At the HSE06 level, a (001)-oriented La4Ir2Rh surface (space group C2/m) (12.6 Å slab) shows a workfunction of 2.73 eV.
According to evGW@r2SCAN, copper metasilicate (space group Pmma) (remark: not the ground state) has a theoretical ε(lowest unoccupied) − ε(highest occupied) of 6.386 eV.